Computed values

| Compound | System | Method | Remark | Result |
|---|---|---|---|---|
| CH₃OH(ads) → CH₃O(ads) + H(ads) on Al-terminated γ-TiAl(110) | - | harmonic transition-state theory on RPBE//rev-vdW-DF2 | - | log10 k_f(200 °C) in s⁻¹ 9.2; log10 k_f(300 °C) in s⁻¹ 9.8; log10 k_f(400 °C) in s⁻¹ 10.3; log10 of the reverse reaction rate per site in s⁻¹ at unit coverages and 300 °C 1.3; log10 of the fraction of gas-phase collisions with the surface that lead to reaction at 300 °C -4.0 |
| the reaction RhCl(CO)* → RhCl* + CO* on Rh(111) precovered with 3.0 Cl per nm² | 1.01 nm² cell | harmonic transition-state theory on r²SCAN+rVV10//rev-vdW-DF2 | the same calculation in rev-vdW-DF2 missed its lab check on clean surfaces' barriers; the saddle has no imaginary mode on a rigid slab; the slab's lower magnetic state isn't used | log10 k_f(200 °C) in s⁻¹ 4.6; log10 k_f(300 °C) in s⁻¹ 5.9; log10 k_f(400 °C) in s⁻¹ 6.9; log10 of the reverse reaction rate per site in s⁻¹ at unit coverages and 300 °C 10.6 |
| reaction MoHCp2* → MoCp2* + H* on Mo/Si-terminated tetragonal MoSi2(110) | - | harmonic transition-state theory on optB88-vdW//rev-vdW-DF2 | the same calculation in rev-vdW-DF2 missed its lab check on barriers | log10 k_f(200 °C) in s⁻¹ 7.9; log10 k_f(300 °C) in s⁻¹ 8.9; log10 k_f(400 °C) in s⁻¹ 9.6; log10 of the reverse reaction rate per site in s⁻¹ at unit coverages and 300 °C 8.9 |
| reaction Ru(CH2CHCHCH2)(PhEt)* → Ru(cyclo[C(CHCH3)CHCHCHCHCH])(CH2CHCHCH2)* + H* on Ru(0001) precovered with 10.1 H per nm² | 1.59 nm² cell, PhEt: ethylbenzene | harmonic transition-state theory on RPBE//rev-vdW-DF2 | the search may have missed a lower arrangement of the layer; may be too fast, as any rise to the separated fragments isn't counted | log10 k_f(200 °C) in s⁻¹ 6.1; log10 k_f(300 °C) in s⁻¹ 7.2; log10 k_f(400 °C) in s⁻¹ 8.0; log₁₀ of the reaction probability per gas-surface collision at 300 °C, without blocking by the layer -11.4 |
| the reaction CCCCC* → CCC* + C2* on Ru/Si-terminated CsCl-type RuSi(110) | - | harmonic transition-state theory on RPBE//rev-vdW-DF2 | the surface itself rearranges | log10 k_f(200 °C) in s⁻¹ -6.4; log10 k_f(300 °C) in s⁻¹ -3.1; log10 k_f(400 °C) in s⁻¹ -0.9; log10 of the reverse reaction rate per site in s⁻¹ at unit coverages and 300 °C 1.7 |
| detachment of CH₃ from surface-bound Mo(CH₃), with both CH₃ and Mo staying adsorbed, on Mo(110) | - | harmonic transition-state theory on r²SCAN+rVV10//rev-vdW-DF2 | the same calculation in rev-vdW-DF2 missed its lab check on barriers | log10 k_f(200 °C) in s⁻¹ 12.1; log10 k_f(300 °C) in s⁻¹ 12.1; log10 k_f(400 °C) in s⁻¹ 12.2; log10 of the reverse reaction rate per site in s⁻¹ at unit coverages and 300 °C 8.0 |
| surface reaction Al(CH₃)₂Cl₂_ads → Al(CH₃)₂Cl_ads + Cl_ads on Al₃Sc(111), Al/Sc termination | - | harmonic transition-state theory on r²SCAN+rVV10//rev-vdW-DF2 | the same calculation in rev-vdW-DF2 missed its lab check on barriers | log10 k_f(200 °C) in s⁻¹ 11.1; log10 k_f(300 °C) in s⁻¹ 11.3; log10 k_f(400 °C) in s⁻¹ 11.5; log10 of the reverse reaction rate per site in s⁻¹ at unit coverages and 300 °C 8.0 |
| the reaction cyclo[C(CH2)CHCHCHCH]* → cyclo[C(CH)CHCHCHCH]* + H* on Ni-terminated δ-Ni2Si(100) (axes b < a < c) | - | harmonic transition-state theory on RPBE//rev-vdW-DF2 | - | log10 k_f(200 °C) in s⁻¹ 0.1; log10 k_f(300 °C) in s⁻¹ 2.3; log10 k_f(400 °C) in s⁻¹ 4.0; log10 of the reverse reaction rate per site in s⁻¹ at unit coverages and 300 °C 7.4; log10 of the fraction of gas-phase collisions with the surface that lead to reaction at 300 °C -4.3 |